Simulation summary

According to PET-OMat-S+D3(BJ) (machine-learned potential), InGa4PAs4 (R3m) has an energy of formation of -0.26 eV/atom.